DFT results

- PbZrO3 [Imma]: DFT-r2SCAN bulk modulus K 162 GPa; vs measured: PbZrO3 (orthorhombic (I), Pbam): bulk modulus 154 GPa (Birch-Murnaghan fit with K' fixed at 4, high-pressure X-ray diffraction)